First-principles data

Q: What does rSCAN give for scandium bismuth selenide (Sc3BiSe2) in Immm, No. 71 (at the lattice parameters of Sc3BiTe2)?
A: The calculated electronic band gap is 0.0 eV.